Calculations on the (20-21) surface plane of Mn₃N in P6₃22, No. 182 with r2SCAN meta-GGA yield an E_surf of 1.63 J/m^2.
Calculations on RhNi₃La₄ in Pmm2, No. 25 with r2SCAN meta-GGA yield a heat of formation of -0.40 eV per atom.